Calculated properties

hydroxylated monoclinic ZrO2(001), with 7.5 bridging OH per nm², C atom (in C4H10Al; bonded to 2 H, C and Al; one of 2 alike) of the adsorbed product of the step O-H* + AlEt3 → O-AlEt2* + C2H6, coverage 0.93 per nm² | r2SCAN ΔSCF on r2SCAN+rVV10 geometries (remark: its lab check passed, but had no case like this; the product may have lower forms) | C 1s BE (vs. E_vac of the adsorbate-free surface, one-point calibration to experiment) 288.00 eV
cubic HfN (hafnium nitride) (Fm-3m, no. 225), under [110] uniaxial tensile stress | r²SCAN (remark: past the first instability in r2SCAN) | deformation energy ΔE at 35% strain in tension 835.3 meV per atom | deformation energy ΔE at 37.5% strain in tension 912.0 meV per atom | deformation energy ΔE at 40% strain in tension 988.4 meV per atom | deformation energy ΔE at 42.5% strain in tension 1064.0 meV per atom | deformation energy ΔE at 45% strain in tension 1138.5 meV per atom
protolytic cleavage of a ligand from IrCl(CO)3 by (CH3)2NNH2 yielding Ir(CH3N(CH3)NH)(CO)3 and HCl in the gas phase | collision-limit rate theory on r2SCAN-D4//ωB97X-D3(BJ) (remark: the same calculation in ωB97M-V missed its lab check on rates; no saddle was found, and the real rate may be far lower) | log10 of an upper limit on the rate constant (cm³ molecule⁻¹ s⁻¹) at 100 °C in the high-pressure limit -19.7 | log10 of an upper limit on the rate constant (cm³ molecule⁻¹ s⁻¹) at 200 °C in the high-pressure limit -17.9 | log10 of an upper limit on the rate constant (cm³ molecule⁻¹ s⁻¹) at 300 °C in the high-pressure limit -16.7 | log10 of an upper limit on the rate constant (cm³ molecule⁻¹ s⁻¹) at 400 °C in the high-pressure limit -15.8
adsorbate-free monoclinic HfO2(-111), one impact of a neutral 25 eV Ar atom, off-normal angle 75°, line of incidence missing Hf at 0.9 Å below the top by 1.67 Å and O at 0.4 Å below the top by 1.94 Å, substrate at 0 K, at the time of maximum projectile force | r2SCAN+rVV10 on r2SCAN geometries (remark: not checked against measurements; one trajectory, not a mean) | relative potential energy (reference: substrate at rest, projectile far from the surface) 3.35 eV
OH⁻ attack on cluster-modeled low-k organosilicate (Si(CH3)(OH)2-OSiH3) in water with Si-O bond rupture, with 2 extra explicit water molecules and 1 M etchant, via an associative route | PBE0-D3(BJ)/SMD//B3LYP-D4 (remark: this method missed its lab check) | Gibbs energy of activation at 25 °C taken as the largest increase from the reactants or any preceding minimum 60.1 kJ mol⁻¹ | log10(k_Eyring/s⁻¹) per bond at 25 °C with 1 mol/L etchant 2.3
Sn-decorated Σ3(112)/[1-10] STGB in fcc-Rh, solute concentration per unit boundary area: 1.41 nm⁻² | r²SCAN (remark: this method missed its lab check) | segregation energy at the most favorable segregation site, referenced to the lowest-energy bulk Rh site (negative means segregation is favorable) -0.31 eV
an O vacancy in amorphous In-Ga-Mg oxide (In:Ga:Mg = 1:1:1), Fermi level at the conduction band minimum, against ½O2 | DD-PBE0 (remark: a learned potential made the glass; not checked against measurements; at some sites another trap is over 1 eV lower) | standard deviation of the defect formation energy across sites (q = 0) 0.47 eV
CH3CHI adsorbed on Ir(111) precovered with 7.8 CO per nm², 1.03 nm² cell | r2SCAN+rVV10//rev-vdW-DF2 (remark: the same calculation in rev-vdW-DF2 missed its lab check on clean surfaces; the layer rearranges into a higher form than its reference, and a lower one may exist; an adsorbed state may be short-lived) | E_f [CH4(g)/HI(g)/H2(g) reference] 1.07 eV
Ge(100)-(2×1), with one H on each dimer atom, etch step (*Ge)2(*GeH)Ge• + FNO(g) → (*Ge)2(*GeH)GeF + NO(g) (the dangling bond taking F from FNO), 1.28 nm² cell | HSE06-D3(BJ)//r2SCAN+rVV10 (remark: not checked against measurements) | overall reaction energy (isolated reactants to isolated products) -2.07 eV | reaction energy before product desorption (relative to isolated reactants) -2.24 eV | desorption energy of the gas-phase product 0.17 eV
sapphire (alumina), C at the Al position paired with Ga at the Al position, charge 0, spin 1/2, about C1 symmetry, nucleus: Ga with 6 O at 1.79 to 2.23 Å, part of the defect, 3.18 Å from the atom with the most spin | DD-PBE0 on HSE06 geometries (remark: this charge is never the stable one; the sign means little, as η is near 1) | nuclear quadrupole coupling constant (NQCC) of gallium-69 -29.9 MHz
hexagonal lanthanum oxide, Ge at the La position, spin magnetic moments of 0 and 1 μB in charge states -1 and -2, respectively | HISS (remark: one charge is never the lowest (negative U); one vibration describes it poorly; the host also self-traps holes; from an extrapolated curve; such barriers missed their lab check, and real ones can be far lower) | Marcus barrier for hole capture in charge state -2 1.30 eV
Sb in place of one Si atom 2.1 Å below the Sc-terminated ScSi(010) surface, axes c < a < b | rev-vdW-DF2 | Sb height above the topmost atoms of the clean surface -2.18 Å | Sb displacement from the ideal lattice site 0.11 Å | distance from the antimony atom to its nearest scandium neighbor 2.78 Å | distance from the antimony atom to its nearest silicon neighbor 2.79 Å | Bader charge on Sb -1.27 e | largest shift in a host atom's position 0.27 Å
gas-phase ligand exchange Mo((CH3)3CN)2Cl2 + BH3 → MoH((CH3)3CN)2Cl + BH2Cl | ωB97X-D3(BJ) | internuclear separation of the reacting Mo–Cl bond in the first reactant 2.29 Å | MBO of the reacting Mo–Cl bond in reactant 1 0.93 | atomic charge of Mo in the first reactant from Hirshfeld population analysis 0.70 e | reacting B-H bond distance in reactant 2 1.20 Å | B–H Mayer bond order in the second reactant (reacting bond) 0.98 | B Hirshfeld charge (reactant 2) 0.18 e
a-InGaZnO (In:Ga:Zn = 10:1:1), O atom (bonded to 3 In and 1 Zn; 2.83 Å from the defect) at an O vacancy holding one H (charge +1; as H on metal; the missing O was bonded to 3 In and 1 Ga; nearest metals Ga at 1.8 Å, In at 2.2 Å, In at 2.5 Å, In at 2.8 Å and In at 3.6 Å) | HSE06 on r2SCAN geometries (remark: such values missed their lab check; a learned potential made the glass; the structure isn't a minimum in HSE06) | ¹⁷O quadrupolar coupling constant C_Q 3.80 MHz
metathesis reaction MoF5 + SiH2I2 → MoF4I + SiH2FI in the gas phase | PBE0-D3(BJ)//ωB97X-D3(BJ) (remark: not checked against measurements) | enthalpy change of the reaction at 298 K -57.5 kJ mol⁻¹
α-cristobalite SiO2(101) with 4.9 × 10¹⁴ Si-H cm⁻², etch step (*O)3SiH + H2O(g) → (*O)2SiH(OH) + *OH (H2O breaking the Si-O back bond), 1.63 nm² supercell | HSE06-D3(BJ)//r2SCAN+rVV10 (remark: not checked against measurements) | binding energy of the reactant to the surface (negative if bound) -0.22 eV | ΔE (separated reactants → product) 0.54 eV | reaction energy from separated reactants to product at the most favorable site found 0.03 eV